Computed values

At the DFT-r2SCAN level, Sr3HfTaNbO9 [#38] (remark: doubtful: the cell and its end members may not have kept one structure) shows an energy of mixing ΔE_mix (reference states: Sr3HfNb2O9 and Sr3HfTa2O9, both in space group Cmmm) of -5.109 meV per atom.